Computed values

- amorphous gallium-zinc oxide (2:1 Ga:Zn), Ga atom (with a share of the trapped electrons; neighbours O at 1.87, 1.90 and 1.93 Å; nearest metal Ga at 2.46 Å; 3.48 Å from the defect) at an O vacancy holding one H (charge -1; as H on metal; the missing O was bonded to 2 Ga and 1 Zn; nearest metals Ga at 1.6 Å, Zn at 1.8 Å, Ga at 3.1 Å, Zn at 3.4 Å and Ga at 3.5 Å): LAK ΔSCF on r2SCAN geometries (remark: not checked against measurements; a learned potential made the glass; metals trap two of the electrons; without the cell's charged background, about 0.2 eV higher per unit of positive charge) core-level Ga 2p binding-energy shift (relative to its element's mean in the defect-free film) -0.71 eV
- Ga₂O₃ (amorphous), Ga atom (neighbours O at 1.86, 1.88, 1.95 and 2.17 Å; H at 1.67 Å; nearest metal Ga at 2.94 Å; 1.67 Å from the defect) at an O vacancy holding one H (charge -1; as H on metal; the missing O was bonded to 3 Ga; nearest metals Ga at 1.9 Å, Ga at 2.0 Å, Ga at 2.2 Å, Ga at 3.0 Å and Ga at 3.2 Å): r2SCAN ΔSCF (remark: not checked against measurements; a learned potential made the glass; metals trap two of the electrons; without the cell's charged background, about 0.2 eV higher per unit of positive charge) core-level Ga 2p binding-energy shift (relative to its element's mean in the defect-free film) -0.34 eV
- amorphous indium-gallium oxide (1:2 In:Ga), Ga atom (with a share of the trapped electrons; neighbours O at 1.84, 1.90 and 1.93 Å; nearest metal Ga at 2.64 Å; 1.62 Å from the defect) at an O vacancy (charge 0; the missing O was bonded to 1 In and 3 Ga; nearest metals Ga at 1.6 Å, Ga at 1.7 Å, Ga at 2.3 Å, In at 2.7 Å and Ga at 3.2 Å): r2SCAN ΔSCF (remark: not checked against measurements; a learned potential made the glass) core-level Ga 2p binding-energy shift (relative to its element's mean in the defect-free film) -0.77 eV
- amorphous In-Ga oxide (In:Ga = 1:5), Ga atom (with a share of the trapped electrons; neighbours O at 1.84, 1.86 and 1.87 Å; nearest metal In at 2.58 Å; 1.82 Å from the defect) at an O vacancy holding one H (charge -1; as H on metal; the missing O was bonded to 1 In and 2 Ga; nearest metals Ga at 1.8 Å, In at 2.1 Å, Ga at 2.1 Å, Ga at 3.4 Å and Ga at 3.6 Å): r2SCAN ΔSCF (remark: not checked against measurements; a learned potential made the glass; metals trap two of the electrons, and in HSE06 such forms are almost never as stable as charge +1; without the cell's charged background, about 0.2 eV higher per unit of positive charge) core-level Ga 2p binding-energy shift (relative to its element's mean in the defect-free film) -1.19 eV